First-principles data

formula; space group; method; result
trigonal Br7Cr3Te; P3m1; r²SCAN+U+rVV10; "m_e* (DOS) 4.1 m_e; effective DOS N_c (T = 300 K) 2.1e+20 cm^-3; energy of the next same-spin conduction band above the lowest conduction band 0.18 eV; effective mass of a hole (m*_h) 3.0 m_e; valence-band density-of-states effective mass 5.2 m_e; effective DOS N_v (T = 300 K) 3e+20 cm^-3"
Fr2GaAlSe4; C2; r²SCAN+rVV10; "m_e* (DOS) 0.29 m_e; effective DOS N_c (T = 300 K) 3.9e+18 cm^-3; CB1–CB2 separation 0.80 eV; effective mass of a hole (m*_h) 2.0 m_e; valence-band density-of-states effective mass 3.5 m_e; effective DOS N_v (T = 300 K) 1.6e+20 cm^-3"